Simulation summary

Within transition-state theory on PBE0-D3(BJ) on r2SCAN+rVV10 geometries, one HCl molecule in GeS2 in the amorphous state (remark: not checked against measurements; a learned potential made the glass; may hold only below about 10^4 Pa; for the intact gas, which may also react with the glass; may be too low, as a cell with no path isn't counted; uncertain by an order of magnitude or more; a real film may be far more permeable; in some cells the top is approximate, as no saddle converged) is found to have a log10 of the permeability in mol/(m s Pa) (dilute gas, 25 °C, median over 4 cells) of -19.3.